Formula & System & Method & Remark & Result \\
\hline
polar orthorhombic (Pca21) HfO2 with Ca on 6.25% of the cation sites and compensating vacancies on 3.12% of the O sites & (001) film at 0% biaxial strain, one quasi-random Hf30Ca2O62 cell, lowest unconstrained path found for polarization reversal in 32 formula units & DFT (LDA) & not checked against measurements; the path passes a structure below both polar states & switching barrier 30.3 meV per formula unit \\
reaction Al(N(CH3)3)* → Al* + N(CH3)3* on Al-terminated D023-ZrAl3(110) & - & harmonic transition-state theory on optB88-vdW//rev-vdW-DF2 & the same calculation in rev-vdW-DF2 missed its lab check on barriers & log10 of the forward rate constant in s⁻¹ (200 °C) 9.8; log10 of the forward rate constant in s⁻¹ (300 °C) 10.4; log10 of the forward rate constant in s⁻¹ (400 °C) 10.9; log10 of the backward rate constant in s⁻¹ (300 °C, per site at unit coverages) 7.4 \\